{"compound": "PdAg₂ZnAl₄", "space_group": "#38", "system": "-0.8% equibiaxial strain in (010)", "method": "WC", "remark": "doubtful", "density of states within about 0.2 eV of the Fermi energy [states/eV per atom]": 0.234, "E_strained − E_unstrained [meV/atom]": 0.917}
{"compound": "Ni₃PdGeSi₃", "space_group": "#6", "method": "PBE", "remark": "doubtful: the k-mesh, or the interpolation on it, may be too coarse", "density of states within about 0.2 eV of the Fermi energy [states/eV per atom]": 0.258}